When R-3c Al2O3(0001) on R3m InSe(0001) is calculated with r2SCAN+rVV10 with HSE06 band edges, the Ev(Al₂O₃) - Ev(InSe) is -1.10 eV and the Ec(Al₂O₃) - Ec(InSe) is 5.97 eV.
When Fm-3m Li2S(111) on I4/mmm Ca4P2O(101) is calculated with r2SCAN+rVV10 with HSE06 band edges, the Ev(Li₂S) - Ev(Ca₄P₂O) is -1.94 eV and the Ec(Li₂S) - Ec(Ca₄P₂O) is 0.344 eV.
When Fm-3m K2SiF6(111) on Fdd2 PtF4(100) is calculated with r2SCAN+rVV10 with HSE06 band edges, the Ev(K₂SiF₆) - Ev(PtF₄) is 1.17 eV and the Ec(K₂SiF₆) - Ec(PtF₄) is 8.07 eV.
When cubic PbSe(100) grown on monoclinic As₂Te₃(201), fit 2 is calculated with r2SCAN+rVV10 with HSE06 band edges, the Ev(PbSe) - Ev(As₂Te₃) is 0.429 eV and the Ec(PbSe) - Ec(As₂Te₃) is 0.0749 eV.
We ran r2SCAN+rVV10 with HSE06 band edges on cubic RbF(100) grown on orthorhombic CaZrO₃(010) and found that its Ev(RbF) - Ev(CaZrO₃) is -2.75 eV and its Ec(RbF) - Ec(CaZrO₃) is -0.639 eV.
When B1 MgO(100) grown on rhombohedral RbErS₂(0001) is calculated with r2SCAN+rVV10 with HSE06 band edges (remark: 4f levels left out), the Ev(MgO) - Ev(RbErS₂) is -3.97 eV and the Ec(MgO) - Ec(RbErS₂) is -0.443 eV.
When tetragonal RbN₃(100) grown on tetragonal CuGaS₂(101) is calculated with r2SCAN+rVV10 with HSE06 band edges, the Ev(RbN₃) - Ev(CuGaS₂) is -1.65 eV and the Ec(RbN₃) - Ec(CuGaS₂) is 1.72 eV.
We ran r2SCAN+rVV10 with HSE06 band edges on antifluorite Na₂O(110) grown on orthorhombic BaSiN₂(010) and found that its Ev(Na₂O) - Ev(BaSiN₂) is -1.55 eV and its Ec(Na₂O) - Ec(BaSiN₂) is -2.10 eV.